crystal & symmetry & case & method & remark & result \\
\hline
Ti3FeRh2 & P4/mmm & - & r2SCAN+rVV10 & - & electronic DOS in a window of about ±0.2 eV centered on the Fermi energy 0.806 states/eV per atom \\
SiSe & Cmc21 & - & TPSSh & - & computed E$_{g}$ 1.04 eV \\
Nb2VPd9 & P4/mmm & - & r2SCAN+D3(BJ) & - & electronic DOS in a window of about ±0.4 eV centered on the Fermi energy 0.647 states/eV per atom; spin polarization near the Fermi level 32.83 %; largest atomic spin magnetic moment 2.362 Bohr magnetons \\
Ba$_{3}$Au$_{2}$Ge$_{4}$ (110) surface & C2/m, #12 & 8.3 Å film & r2SCAN+SOC & - & electronic DOS in a window of about ±0.2 eV centered on the Fermi energy 0.553 states/eV per atom \\
ordered CaHf$_{1.5}$Zr$_{0.5}$Ir$_{2}$ & C222, #21 & - & DFT-LDA & - & E$_{f}$ -0.73 eV atom⁻¹ \\
AuCu$_{3}$Sn$_{4}$ & P$\bar{3}$m1, #164 & - & r2SCAN meta-GGA & - & electronic DOS in a window of about ±0.4 eV centered on the Fermi energy 0.320 states/eV per atom \\
SbP & P$\bar{1}$, #2 & neutral P-on-Sb antisite, 36-atom cell & r2SCAN-L & doubtful: the cells may differ in a second way, such as a distortion that only some of them made, so their differences needn't come from the stated change & electronic DOS in a window of about ±0.4 eV centered on the Fermi energy 0.144 states/eV per atom \\
Ta$_{5}$Mo$_{4}$ (110) surface & I4/mmm, #139 & 20.4 Å film & DFT (PBEsol) & - & work function φ 4.75 eV \\